First-principles data

Task: estimate the HSE03 result for an isolated sheet of ordered In0.5Ga0.5Se (remark: doubtful).
Answer: electron affinity 3.45 eV

Q: What does PET-OMat-S (machine-learned potential) give for cubic NiAs2 (Fm-3m, no. 225)?
A: The energy of formation is -0.12 eV/atom.

Task: estimate the MS2 result for rhombohedral ordered Si0.5Ge0.5(11-20) surface (R-3m, no. 166) (H-terminated 7.9 Å slab).
Answer: ionization energy 4.89 eV

Task: estimate the DFT (PBE) result for L12 PtNi3 (Pm-3m).
Answer: density of states within about 0.2 eV of the Fermi level 1.604 states/eV per atom, spin polarisation near the Fermi level -70.88 % and largest spin moment on one atom 0.763 μB